The reaction La* + WF6(g) → [1 W in La's place, with 3 F adsorbed]* + LaF3(g) at a top La atom (originally bonded to 6 O) on bare hexagonal La2O3(0001) (1.20 nm² cell) was studied in RPBE//r2SCAN+rVV10 (remark: not checked against measurements), where its conversion-step reaction energy (negative = exothermic) equals -3.71 eV.
Within HSE06 hybrid DFT, Pca2₁ ZrO₂ with 9.38% Cd on cation sites, compensated by vacancies on 4.69% of O sites (cell and ions relaxed to zero stress, single Zr₂₉Cd₃O₆₁ SQS cell, single-domain state, 1 along the long axis, 3 along P measured from the fluorite phase) (remark: not checked against measurements; the polar phase is strongly distorted) is found to have a piezo coefficient d33 of 2.7 pm/V, a piezo coefficient d31 of 3.6 pm/V, a piezo coefficient d32 of -4.0 pm/V, a piezo coefficient d15 of 6.6 pm/V, a piezo coefficient d24 of 11.5 pm/V and a d33,f of a substrate-clamped film along the c axis of 2.14 pm/V.